With PBEsol, we obtain for NiMo (P2₁/m) a density of states within about 0.2 eV of the Fermi level of 0.903 states/eV per atom, a shear modulus (Hill average) of 82.33 GPa, a Young's modulus (Hill average) of 223.8 GPa, a Drude plasma energy (mean over directions) of 5.599 eV, a resistivity times mean free path, ρλ (mean over directions) of 7.269 10⁻¹⁶ Ω m² and a Poisson's ratio (Hill average) of 0.359.
Calculations on TaNbV2N4 (Pmm2) with HSE06 yield a density of states within about 0.2 eV of the Fermi level of 0.038 states/eV per atom.
Calculations on TaNb₂VC₄ (Pmm2) with PBEsol yield a density of states within about 0.2 eV of the Fermi level of 0.421 states/eV per atom, a shear modulus (Hill average) of 211.5 GPa, a Young's modulus (Hill average) of 520.6 GPa, a Poisson's ratio (Hill average) of 0.231, a longitudinal speed of sound in a polycrystal of 8.103 km/s and a transverse speed of sound in a polycrystal of 4.794 km/s.
With PBEsol, we obtain for ordered InP₀.₅Sb₀.₅ (R3m) (at 3 GPa) a density of states within about 0.2 eV of the Fermi level of 0.044 states/eV per atom.
With PBEsol, we obtain for Ta2Nb2CN (P3m1) a density of states within about 0.2 eV of the Fermi level of 0.379 states/eV per atom.
With PBEsol, we obtain for Al₂Pt₃Sr (P6/mmm) a density of states within about 0.2 eV of the Fermi level of 0.279 states/eV per atom.
With r²SCAN, we obtain for NiRu₃Si₂ (P4̄m2) a density of states within about 0.2 eV of the Fermi level of 0.974 states/eV per atom, a Drude plasma energy (mean over directions) of 5.705 eV, a Drude plasma energy (in the basal plane) of 5.865 eV, a Drude plasma energy (along c) of 5.372 eV, a resistivity times mean free path, ρλ (mean over directions) of 7.058 10⁻¹⁶ Ω m² and a resistivity times mean free path, ρλ (in the basal plane) of 7.055 10⁻¹⁶ Ω m².
With r2SCAN-L, we obtain for ReB2-type RuB₂ (under uniaxial strain of +2% in the [0001] direction) a density of states within about 0.2 eV of the Fermi level of 0.397 states/eV per atom and a uniaxial stress, positive in tension of 13.83 GPa.
Calculations on La₄O (Pm3̄m) with TM yield a density of states within about 0.2 eV of the Fermi level of 1.101 states/eV per atom.
With LDA, we obtain for Cu₃Rh (Pmmm) a density of states within about 0.2 eV of the Fermi level of 0.853 states/eV per atom and a mean Fermi velocity of 3.416 10⁵ m/s.
Calculations on CoFeMn₂Y₂Ge₄ (C222) with r²SCAN yield a density of states within about 0.2 eV of the Fermi level of 0.472 states/eV per atom, a spin polarisation near the Fermi level of -18.77 % and a largest spin moment on one atom of 3.557 μB.
Calculations on Al₂NiZn₂Zr₃Mg (Amm2) with r2SCAN+SOC yield a density of states within about 0.2 eV of the Fermi level of 0.327 states/eV per atom.